Calculated properties

gaseous TaCl3(OH)⁻, singlet, anion of: trichloro(hydroxo)tantalum
functional: ωB97X-D3(BJ)
shortest center-to-ligand Ta-Cl distance: 2.354 angstrom
longest centre–ligand distance r_max(Ta–Cl): 2.402 angstrom
distance between Ta and O: 1.924 angstrom
θ_min(Cl–Ta–Cl): 88 degrees
largest ∠Cl–Ta–Cl: 179 degrees
minimum Cl-Ta-O angle: 86 degrees

gaseous TaCl4(NHMe)⁻, doublet, anion of: tetrachloro(methylamido)tantalum
functional: ωB97X-D3(BJ)
shortest center-to-ligand Ta-Cl distance: 2.361 angstrom
longest centre–ligand distance r_max(Ta–Cl): 2.435 angstrom
distance between Ta and N: 1.960 angstrom
θ_min(Cl–Ta–Cl): 90 degrees
largest ∠Cl–Ta–Cl: 179 degrees
minimum Cl-Ta-N angle: 86 degrees

gaseous TaCl4(SMe)⁻, doublet, anion of: tetrachloro(methanethiolato)tantalum
functional: ωB97X-D3(BJ)
shortest center-to-ligand Ta-Cl distance: 2.342 angstrom
longest centre–ligand distance r_max(Ta–Cl): 2.420 angstrom
distance between Ta and S: 2.328 angstrom
θ_min(Cl–Ta–Cl): 89 degrees
largest ∠Cl–Ta–Cl: 179 degrees
minimum Cl-Ta-S angle: 87 degrees

gaseous TaCl4(OEt)⁻, doublet, anion of: tetrachloro(ethoxo)tantalum
functional: ωB97X-D3(BJ)
shortest center-to-ligand Ta-Cl distance: 2.363 angstrom
longest centre–ligand distance r_max(Ta–Cl): 2.438 angstrom
distance between Ta and O: 1.870 angstrom
θ_min(Cl–Ta–Cl): 89 degrees
largest ∠Cl–Ta–Cl: 178 degrees
minimum Cl-Ta-O angle: 89 degrees

gaseous TaCl2(OH)3
functional: PBE0-D3(BJ)
d_min(Ta-Cl), central atom to ligand: 2.295 angstrom
d_max(Ta-Cl), center to ligand: 2.398 angstrom
d_min(Ta-O), central atom to ligand: 1.858 angstrom
d_max(Ta-O), center to ligand: 1.897 angstrom
intrinsic atomic orbital partial charge on the central tantalum: 1.73 e
QTAIM charge on the central Ta: 2.92 e